Computed values

Mg3Zn3S2Te4 (P3m1) | MACE-MPA-0 (machine-learned potential) | C44: 13.71 GPa | Voigt-Reuss-Hill Poisson ratio ν_VRH: 0.331 | longitudinal wave velocity of the polycrystalline aggregate: 3.957 km/s | shear sound speed (polycrystalline): 1.990 km/s | θ_D^el: 217.0 K
RbCdSbBr3Cl3 (P1) | DFT (PBEsol) | V/N: 34.6 Å^3/atom